With PET-OMAD-S (machine-learned potential), we obtain for ordered Ga₀.₅In₀.₅Sb (space group F4̄3m) a formation energy of -0.08 eV atom⁻¹.

With PBE, we obtain for Lu3ZrS4 (space group Pm-3m) a formation energy of -1.68 eV atom⁻¹.

With MACE-MPA-0 (machine-learned potential), we obtain for AuLi₂Sb (space group F4̄3m) a formation energy of -0.53 eV atom⁻¹.

Calculations on Ga₄NP₂As (space group R3m) with PET-OMat-S (machine-learned potential) yield a formation energy of -0.23 eV atom⁻¹.

With r2SCAN+rVV10, we obtain for Hf4WC5 (space group R-3m) (remark: doubtful: it includes the strain energy of another functional's geometry) a formation energy of -0.95 eV atom⁻¹.

Calculations on AlB₂N₂P (space group Cm) with PW91 (remark: doubtful: it includes the strain energy of another functional's geometry) yield a formation energy of -0.69 eV atom⁻¹.

Calculations on Zn3CdSnSiO8 (space group R3m) with PBEsol yield a formation energy of -1.63 eV atom⁻¹.

Calculations on VMo₂WSe₈ (space group Pm) with PBE+D3(BJ) yield a formation energy of -0.55 eV atom⁻¹.

With PBE, we obtain for Mo3Cr2FeB (space group Fd-3m) a formation energy of 0.00 eV atom⁻¹.

Calculations on an atomically thin sheet of manganese phosphorus trisulfide with LDA yield a formation energy of -0.39 eV atom⁻¹.

Calculations on AlTiO₃ (space group R3c) with PBEsol yield a formation energy of -2.93 eV atom⁻¹.

Calculations on RuSr₂GeO₆ (space group I4/m) with PBEsol yield a formation energy of -2.10 eV atom⁻¹.

With PBE, we obtain for copper aluminum oxide (space group I4̄2d) (remark: doubtful: it includes the strain energy of another functional's geometry) a formation energy of -1.92 eV atom⁻¹.

Calculations on ReSTe (space group P63mc) with PBE (remark: doubtful: it includes the strain energy of another functional's geometry) yield a formation energy of 0.02 eV atom⁻¹.

Calculations on Ti2HgO2 (space group P4mm) with MACE-MPA-0 (machine-learned potential) yield a formation energy of -1.78 eV atom⁻¹.

With PBE+U, we obtain for CrReO₃F₂ (space group P2₁/m) a formation energy of -2.29 eV atom⁻¹.

With SCAN, we obtain for AlBP2 (space group R3m) (remark: doubtful: it includes the strain energy of another functional's geometry) a formation energy of -0.34 eV atom⁻¹.

With PBE, we obtain for CuPt-ordered GaAs₀.₅Sb₀.₅ (space group R3m) a formation energy of -0.23 eV atom⁻¹.

Calculations on IrPtCuAl3 (space group P4mm) with MACE-MPA-0 (machine-learned potential) yield a formation energy of -0.70 eV atom⁻¹.

Calculations on Re₂SSe₂Te (space group P3m1) with PBE (remark: doubtful: it includes the strain energy of another functional's geometry) yield a formation energy of 0.00 eV atom⁻¹.

Calculations on monoclinic sodium yttrium chloride with PET-OMat-S (machine-learned potential) yield a formation energy of -2.18 eV atom⁻¹.

Calculations on WC-type molybdenum phosphide with PBEsol yield a formation energy of -0.77 eV atom⁻¹.

Calculations on GaSc2InN4 (space group I4/mmm) with MACE-MPA-0 (machine-learned potential) yield a formation energy of -0.86 eV atom⁻¹.

With r2SCAN, we obtain for NbHf₄N₅ (space group R3̄m) a formation energy of -1.84 eV atom⁻¹.